Simulation summary

compound  symmetry  system  method  remark  result  experiment
Sc3Au2Zn2In2  Cm, monoclinic  -  GGA-PBEsol  -  computed energy band gap 0.00 eV  -
4H-SiC  P63mc  -  TASK  -  electron effective mass m* 0.33 m₀  electron mass 0.4 m_e (4H, per valley with 3 valleys, used for Richardson constant on (0001))
Ni8Al  I4/mmm, tetragonal  -  SCAN+rVV10  -  net spin moment 0.46 μB per atom  -
K2PdBr6  R-3, rhombohedral  -  HSE12  -  computed minimum direct band gap 1.735 eV  -
Cs3H2F  Cmcm  -  SOGGA11  -  energy relative to the ordered I4/mmm structure -0.183 meV per atom  -
AgSnBi2Te4  P2/m, monoclinic  under 2 GPa pressure  GGA-PBEsol  doubtful  N(E) within ~0.2 eV of EF 0.566 states/eV per atom  -
TaNbWMo  F-43m, cubic  ε_[001] = +0.75%, uniaxial  MS1  -  volume 16.6 A^3/atom  -
MoAu2  Immm, orthorhombic  in the MoPd2 lattice  r²SCAN  -  mean NN distance 2.710 Å; average distance from the Au site to its 12 nearest neighbors 2.758 Å  -
CdS  R3m  +1.5% uniaxial strain along [1-100]  GGA-PBEsol  -  electron effective mass m* 0.12 m₀  unstrained CdS (wurtzite, zincblende): electron mass 0.21 m_e (300 K)
AgZn5  P-62m  -  HSE  -  formation energy from the elements -0.05 eV/atom  -
W2TiS2Se4  P3m1, trigonal  -  r2SCAN+D3(BJ)  -  lattice parameter a 3.309 Å; cell length c 19.52 Å; crystal density 7.138 g cm⁻³; mean NN distance 2.497 Å; minimum first-shell distance around S 2.427 Å; maximum distance from S to its first-shell neighbors 2.432 Å  -
Fe3Au2  P4/mmm  -  HSE  -  N(E) within ~0.2 eV of EF 0.393 states/eV per atom; DOS spin polarization near EF -39.31 %; largest local spin magnetic moment μ_spin 3.485 μB  -
MgGeP2  I-42d  +3% biaxial strain in the (001) plane  r²SCAN  -  computed energy band gap 1.46 eV  unstrained MgGeP2 (sphalerite, F-43m): band gap 2.0 eV
Nb5Bi  Cmmm, orthorhombic  -  r²SCAN  -  N(E) within ~0.2 eV of EF 0.755 states/eV per atom  -
Au4CuIn5  P3m1, trigonal  -  PET-OMat-S (machine-learned potential)  -  volume 23.6 A^3/atom  -
CSi3  P3m1, trigonal  -  GGA-PBEsol  -  N(E) within ~0.4 eV of EF 0.216 states/eV per atom  -
Zn4SeTe2S  Cm, monoclinic  ε_[001] = +0.8%, uniaxial  GLLB-SC  -  harmonic mean of the directional hole effective masses 0.308 m₀  -
LaCeCu2Sn2  P-6m2, hexagonal  -  HSE  -  computed energy band gap 0.00 eV  -
SrSiF6  R-3, rhombohedral  -  GGA-PBEsol  -  formation energy from the elements -3.54 eV/atom  -
15R-ZnS  -  (0001)-plane biaxial strain: +1.5%  GGA-PBEsol  -  computed minimum direct band gap 1.982 eV  unstrained ZnS (β, F-43m): band gap 3.66 eV
MoCo2CuAl4  R-3m, rhombohedral  -  MACE-MPA-0 (machine-learned potential)  without LO-TO splitting  highest phonon wavenumber at q = 0 (without LO–TO splitting) 323 1/cm  -
TaNbB4  P6/mmm  -  r2SCAN+SOC  -  volume 9.2 A^3/atom  -
Ca3Ag2AsP3  Cm, monoclinic  -  PET-OMAD-S (machine-learned potential)  -  bulk modulus 59 GPa  -
NaPb2F5  I4/mmm, tetragonal  -  rev-vdW-DF2  -  formation energy from the elements -2.41 eV/atom  -